Calculated properties

Rb₂CuTaTe₄ in #70, temperature: 300 by derived from AMSET without the carriers' screening of phonons (r²SCAN's bands fitted to HSE06's, with spin-orbit coupling), and from the phonons' Boltzmann equation (r²SCAN+rVV10) → peak figure of merit with electrons at 600 K for the lattice scaled from 300 K 0.53
Sc₃InS₆ in #141, temperature: 600, bands: hse06, carriers: electrons, doping: 19 by derived from AMSET without the carriers' screening of phonons (r²SCAN's bands fitted to HSE06's, with spin-orbit coupling), and from the phonons' Boltzmann equation (r²SCAN) → peak figure of merit with electrons at 600 K for the lattice scaled from 300 K 0.057
ordered AgGa₀.₅Al₀.₅S₂ in #82 by derived from AMSET without the carriers' screening of phonons (r²SCAN's bands fitted to HSE06's, with spin-orbit coupling), and from the phonons' Boltzmann equation (r²SCAN) → peak figure of merit with electrons at 600 K for the lattice scaled from 300 K 0.4107
ReTe2 in P-1 by derived from AMSET without the carriers' screening of phonons (r²SCAN's bands fitted to HSE06's, with spin-orbit coupling), and from the phonons' Boltzmann equation (r²SCAN+rVV10) → peak figure of merit with electrons at 600 K for the lattice scaled from 300 K 0.147
ordered MgSe₀.₅S₀.₅ in #115 by derived from AMSET without the carriers' screening of phonons (r²SCAN's bands fitted to HSE06's, with spin-orbit coupling), and from the phonons' Boltzmann equation (r²SCAN) → peak figure of merit with electrons at 600 K for the lattice scaled from 300 K 0.0177
Sb₂TeS₂ in #12 by derived from AMSET without the carriers' screening of phonons (r²SCAN's bands fitted to HSE06's, with spin-orbit coupling), and from the phonons' Boltzmann equation (r²SCAN+rVV10) → peak figure of merit with electrons at 600 K for the lattice scaled from 300 K 0.37
AgCuCdSiSe₄ in #82 by derived from AMSET without the carriers' screening of phonons (r²SCAN's bands fitted to HSE06's, with spin-orbit coupling), and from the phonons' Boltzmann equation (r²SCAN) → peak figure of merit with electrons at 600 K for the lattice scaled from 300 K 0.428
GaOF in #31 by derived from AMSET without the carriers' screening of phonons (r²SCAN's bands fitted to HSE06's, with spin-orbit coupling), and from the phonons' Boltzmann equation (r²SCAN) → peak figure of merit with electrons at 600 K for the lattice scaled from 300 K 0.0467
CaIr₂P₂ in #154 by derived from AMSET without the carriers' screening of phonons (r²SCAN's bands fitted to HSE06's, with spin-orbit coupling), and from the phonons' Boltzmann equation (r²SCAN+rVV10) → peak figure of merit with electrons at 600 K for the lattice scaled from 300 K 0.929
AlAs by derived from AMSET without the carriers' screening of phonons (r²SCAN's bands fitted to HSE06's, with spin-orbit coupling), and from the phonons' Boltzmann equation (r²SCAN+rVV10) → peak figure of merit with electrons at 600 K for the lattice scaled from 300 K 0.0357
Li₂GeSe₃ in #36 by derived from AMSET without the carriers' screening of phonons (r²SCAN's bands fitted to HSE06's, with spin-orbit coupling), and from the phonons' Boltzmann equation (r²SCAN) → peak figure of merit with electrons at 600 K for the lattice scaled from 300 K 0.232
Y₂Te₃ in #70 by derived from AMSET without the carriers' screening of phonons (r²SCAN's bands fitted to HSE06's, with spin-orbit coupling), and from the phonons' Boltzmann equation (r²SCAN+rVV10) → peak figure of merit with electrons at 600 K for the lattice scaled from 300 K 0.423